formula & method & remark & result \\
\hline
cyclo[CH(SiH$_2$)CHCHCHCH]* → cyclo[CH(SiH)CHCHCHCH]* + H* on Si-terminated C54-TiSi$_2$(111) & harmonic transition-state theory on optB88-vdW//rev-vdW-DF2 & the same calculation in rev-vdW-DF2 missed its lab check on barriers & log10(k$_1$/s⁻¹), forward step, T = 200 °C 10.3; log10(k$_1$/s⁻¹), forward step, T = 300 °C 10.8; log10(k$_1$/s⁻¹), forward step, T = 400 °C 11.1; log10 of the reverse rate coefficient in s⁻¹ per surface site at 300 °C, for unit coverages of the reacting species 8.1 \\
CHNH* dissociation into CH* and NH* on the Hf/N-terminated HfN(100) surface & harmonic transition-state theory on r2SCAN+rVV10//rev-vdW-DF2 & the same calculation in rev-vdW-DF2 missed its lab check on barriers; the program warned about an electronic state; a much lower path may exist & log10(k$_1$/s⁻¹), forward step, T = 200 °C -8.5; log10(k$_1$/s⁻¹), forward step, T = 300 °C -4.7; log10(k$_1$/s⁻¹), forward step, T = 400 °C -2.1; log10 of the reverse rate coefficient in s⁻¹ per surface site at 300 °C, for unit coverages of the reacting species 1.0 \\
dissociation of Rh(cyclo[CCHCHCHCH])(CO)$_2$* into Rh(CO)$_2$* and cyclo[CCHCHCHCH]* on Al/Rh-terminated RhAl(110) & harmonic transition-state theory on RPBE//rev-vdW-DF2 & the barrier may be too low, as DFT didn't follow the whole path & log10(k$_1$/s⁻¹), forward step, T = 200 °C 5.8; log10(k$_1$/s⁻¹), forward step, T = 300 °C 7.2; log10(k$_1$/s⁻¹), forward step, T = 400 °C 8.3; log10 of the reverse rate coefficient in s⁻¹ per surface site at 300 °C, for unit coverages of the reacting species 6.1 \\
*CH$_2$N → *HCN + *H over Ru(10-11) & harmonic transition-state theory on r2SCAN+rVV10//rev-vdW-DF2 & the same calculation in rev-vdW-DF2 missed its lab check on barriers & log10(k$_1$/s⁻¹), forward step, T = 200 °C 10.3; log10(k$_1$/s⁻¹), forward step, T = 300 °C 10.8; log10(k$_1$/s⁻¹), forward step, T = 400 °C 11.1; log10 of the reverse rate coefficient in s⁻¹ per surface site at 300 °C, for unit coverages of the reacting species 6.4 \\
the reaction CHCHCCH* + O* → CHCCHC* + OH* on Ir(211) & harmonic transition-state theory on optB88-vdW//rev-vdW-DF2 & the same calculation in rev-vdW-DF2 missed its lab check on barriers & log₁₀(k$_1$/s⁻¹), forward step, per site with θ = 1 for each adsorbed reactant, T = 200 °C 0.4; log₁₀(k$_1$/s⁻¹), forward step, per site with θ = 1 for each adsorbed reactant, T = 300 °C 2.6; log₁₀(k$_1$/s⁻¹), forward step, per site with θ = 1 for each adsorbed reactant, T = 400 °C 4.3; log10 of the reverse rate coefficient in s⁻¹ per surface site at 300 °C, for unit coverages of the reacting species 4.6 \\
OH* → H* + O* on Si-terminated NbSi$_2$(10-12) & harmonic transition-state theory on rev-vdW-DF2 & this method missed its lab check on barriers & log10(k$_1$/s⁻¹), forward step, T = 200 °C 5.3; log10(k$_1$/s⁻¹), forward step, T = 300 °C 6.7; log10(k$_1$/s⁻¹), forward step, T = 400 °C 7.6 \\
*PF$_2$O → *PF$_2$ + *O over Rh(211) & harmonic transition-state theory on RPBE//rev-vdW-DF2 & - & log10(k$_1$/s⁻¹), forward step, T = 200 °C 2.8; log10(k$_1$/s⁻¹), forward step, T = 300 °C 4.6; log10(k$_1$/s⁻¹), forward step, T = 400 °C 5.8; log10 of the reverse rate coefficient in s⁻¹ per surface site at 300 °C, for unit coverages of the reacting species 4.3 \\
CH$_3$Br* dissociation to CH$_3$* + Br* over ε-TaN(10-11) with N termination & harmonic transition-state theory on optB88-vdW//rev-vdW-DF2 & the same calculation in rev-vdW-DF2 missed its lab check on barriers & log10(k$_1$/s⁻¹), forward step, T = 200 °C 12.5; log10(k$_1$/s⁻¹), forward step, T = 300 °C 12.7; log10(k$_1$/s⁻¹), forward step, T = 400 °C 12.9; log10 of the reverse rate coefficient in s⁻¹ per surface site at 300 °C, for unit coverages of the reacting species -9.1; log10 of the reactive sticking coefficient at 300 °C 0.0 \\
cleavage of chlorine from surface-bound MoCl$_5$, with MoCl$_4$ and Cl both staying adsorbed, on Mo$_5$Si$_3$(110) terminated by silicon & harmonic transition-state theory on RPBE//rev-vdW-DF2 & it probably has a faster way to split & log10(k$_1$/s⁻¹), forward step, T = 200 °C 12.1; log10(k$_1$/s⁻¹), forward step, T = 300 °C 12.2; log10(k$_1$/s⁻¹), forward step, T = 400 °C 12.3; log10 of the reactive sticking coefficient at 300 °C 0.0 \\
the reaction WO2Cl2* → WOCl2* + O* on Si-terminated tetragonal WSi2(112) & harmonic transition-state theory on r2SCAN+rVV10//rev-vdW-DF2 & the same calculation in rev-vdW-DF2 missed its lab check on barriers; an earlier saddle may be higher; it probably has a faster way to split & log10(k$_1$/s⁻¹), forward step, T = 200 °C 0.5; log10(k$_1$/s⁻¹), forward step, T = 300 °C 2.7; log10(k$_1$/s⁻¹), forward step, T = 400 °C 4.2; log10 of the reactive sticking coefficient at 300 °C 0.0 \\
Rh(CH$_2$CHCH$_2$)$_3$* + H* → Rh(CH$_2$CHCH$_2$)$_2$* + CH$_3$CHCH$_2$* on Si-terminated RhSi(011) (MnP-type, b < a < c) & harmonic transition-state theory on RPBE//rev-vdW-DF2 & the saddle is only one stage's, and another may be higher; the barrier may be too low, as DFT didn't follow the whole path; DFT didn't follow the whole path & log₁₀(k$_1$/s⁻¹), forward step, per site with θ = 1 for each adsorbed reactant, T = 200 °C 3.7; log₁₀(k$_1$/s⁻¹), forward step, per site with θ = 1 for each adsorbed reactant, T = 300 °C 5.4; log₁₀(k$_1$/s⁻¹), forward step, per site with θ = 1 for each adsorbed reactant, T = 400 °C 6.7; log10 of the reverse rate coefficient in s⁻¹ per surface site at 300 °C, for unit coverages of the reacting species -7.2 \\
Co(CO)(NO)* dissociation into Co(NO)* and CO* on the Co/Si-terminated CoSi$_2$(110) surface & harmonic transition-state theory on RPBE//rev-vdW-DF2 & the surface itself rearranges; the saddle is mainly another motion than the bond's breaking & log10(k$_1$/s⁻¹), forward step, T = 200 °C 10.1; log10(k$_1$/s⁻¹), forward step, T = 300 °C 10.5; log10(k$_1$/s⁻¹), forward step, T = 400 °C 10.8; log10 of the reverse rate coefficient in s⁻¹ per surface site at 300 °C, for unit coverages of the reacting species 4.6 \\
reaction Mo(CH2CHCH2)(Cp)* → Mo(Cp)* + CH2CHCH2* on Mo(110) & harmonic transition-state theory on RPBE//rev-vdW-DF2 & - & log10(k$_1$/s⁻¹), forward step, T = 200 °C 8.2; log10(k$_1$/s⁻¹), forward step, T = 300 °C 9.1; log10(k$_1$/s⁻¹), forward step, T = 400 °C 9.7; log10 of the reverse rate coefficient in s⁻¹ per surface site at 300 °C, for unit coverages of the reacting species 9.5 \\
the reaction CH3CH* → CH3C* + H* on Al-terminated RuAl(100) & harmonic transition-state theory on RPBE//rev-vdW-DF2 & - & log10(k$_1$/s⁻¹), forward step, T = 200 °C -3.9; log10(k$_1$/s⁻¹), forward step, T = 300 °C -0.9; log10(k$_1$/s⁻¹), forward step, T = 400 °C 1.1; log10 of the reverse rate coefficient in s⁻¹ per surface site at 300 °C, for unit coverages of the reacting species 5.6 \\
the reaction AlBr3* → AlBr2* + Br* on Al-terminated Al3Ta(110) & harmonic transition-state theory on RPBE//rev-vdW-DF2 & - & log10(k$_1$/s⁻¹), forward step, T = 200 °C 9.6; log10(k$_1$/s⁻¹), forward step, T = 300 °C 10.2; log10(k$_1$/s⁻¹), forward step, T = 400 °C 10.5; log10 of the reverse rate coefficient in s⁻¹ per surface site at 300 °C, for unit coverages of the reacting species 11.5; log10 of the reactive sticking coefficient at 300 °C 0.0 \\
the reaction SiH2Cl2* → SiHCl2* + H* on W(110) & harmonic transition-state theory on r2SCAN+rVV10//rev-vdW-DF2 & the same calculation in rev-vdW-DF2 missed its lab check on barriers; it probably has a faster way to split & log10(k$_1$/s⁻¹), forward step, T = 200 °C 12.9; log10(k$_1$/s⁻¹), forward step, T = 300 °C 12.9; log10(k$_1$/s⁻¹), forward step, T = 400 °C 13.0; log10 of the reverse rate coefficient in s⁻¹ per surface site at 300 °C, for unit coverages of the reacting species 10.7; log10 of the reactive sticking coefficient at 300 °C 0.0 \\